Calculated properties

According to hybrid DFT (HSE06), a neutral O vacancy (next to 1 Li) in LiYMo3O8 in P3m1 (26-atom cell) has a calculated widest gap near the Fermi level of 1.726 eV and a calculated gap between filled and empty levels of 1.726 eV.